First-principles data

LC-ωPBE-D3(BJ)/SMD//B3LYP-D4 gives the aqueous cleavage of the Hf-O bond of HfF3-OSi(OH)3 (a cluster model of a silicate of Hf) by HCl (3 further explicit waters, etchant at 1 mol/L, its parts already together, an alternative to the lowest path found, a path on which the metal first binds the new group) (remark: this method missed its lab check; the metal has fewer neighbors than in many solids, so may react far more easily than its film; the metal may hold too few waters; ωB97M-V's barriers on metals are below measured ones; forms with a further bridge, which can be much lower, were left out) an overall free-energy barrier ΔG‡ (25 °C, largest climb from the reactants or any earlier minimum) of 46.6 kJ mol⁻¹. r2SCAN gives an In atom (bonded to 5 O; 2.69 Å from the defect) at an O vacancy holding two H (charge +2; as one H on metal and a hydroxyl; the missing O was bonded to 2 In and 1 Zn; nearest metals Zn at 1.9 Å, In at 2.3 Å, In at 2.5 Å, Zn at 2.7 Å and In at 3.4 Å) in amorphous In-Zn-O with In:Zn = 5:1 (remark: not checked against measurements; a learned potential made the glass; without the cell's charged background, about 0.2 eV higher per unit of positive charge; with the core hole its sign may differ) an initial-state In 1s binding energy relative to the average for indium in the defect-free film of 0.35 eV and an initial-state ΔBE(In 1s) vs. the same atom without the defect of 0.14 eV. r2SCAN gives interstitial O in amorphous InGaZnO4 (charge -2, as an oxide ion, with O bonded to Ga at 1.88 Å, Zn at 1.93 Å, Zn at 2.10 Å, Zn at 2.20 Å) (remark: a learned potential made the glass) a highest harmonic frequency from a partial Hessian of the defect atoms only of 591 cm^-1 and a Bader charge of that O of -1.29 e. r2SCAN+rVV10//rev-vdW-DF2 gives the reaction Rh(EtCp)(cod)* + O* → Rh(cyclo[CH2CH2CHCHCH2CHCHCH])(EtCp)* + OH* on Rh(211) precovered with 7.9 O per nm² (1.78 nm² cell, cod: 1,5-cyclooctadiene) (remark: the same calculation in rev-vdW-DF2 missed its lab check on clean surfaces' barriers; the layer rearranges into a higher form than its reference, and a lower one may exist; the slab's lower magnetic state isn't used) a barrier height from the separately adsorbed reactants of 1.08 eV.